Calculated properties

When tetragonal Zr4H3F [No. 121] is calculated with PBEsol (remark: doubtful: the cell and its end members may not have kept one structure), the formation energy referenced to the P42/mmc phases of ZrH and ZrF is -14.08 meV per atom.

We ran r²SCAN on tetragonal Zr4HF3 [No. 121] (remark: doubtful: the cell and its end members may not have kept one structure) and found that its formation energy referenced to the P42/mmc phases of ZrH and ZrF is -79.29 meV per atom.